PBEsol on HSE06 geometries run on wurtzite GaN, Si-N pair (Si_Ga–N_i), charge +1, spin 1/2, about Cs symmetry, nucleus: N with 1 N at 1.35 Å, 1 Si at 1.69 Å and 1 Ga at 1.94 Å, part of the defect, 1.35 Å from the atom with the most spin finished: isotropic ¹⁴N hyperfine coupling a = 5.03 MHz, axial ¹⁴N hyperfine coupling b (A∥ = a + 2b) = 9.24 MHz, quadrupole coupling eQVzz/h of ¹⁴N = -5.03 MHz, net spin on the atom (in its Voronoi cell) = 0.164 electrons
r2SCAN on r2SCAN+rVV10 geometries run on free-standing (101) slab of tetragonal (P42/nmc) Hf0.5Zr0.5O2 with 3 cation layers, indices on the 3.6×3.6×5.2 Å cell, Hf/Zr in alternate planes, in-plane lattice optimized, area normalization to the as-cut cell, no passivation (remark: not checked against measurements) finished: surface energy (mean of both faces) = 1.00 J/m2